formula  symmetry  method  elastic modulus C$_{44}$ [GPa]  ν$_H$  longitudinal sound velocity v$_l$ (polycrystalline) [km/s]  polycrystalline transverse sound velocity [km/s]  Debye temperature from elastic constants [K]
rhombohedral BiCsSSe  R3m, rhombohedral  r²SCAN  23.25  0.266  3.349  1.891  196.3
tetragonal NiMoTi$_4$  P4/mmm, tetragonal  SevenNet-0 (machine-learned potential)  32.09  0.395  5.533  2.307  312.3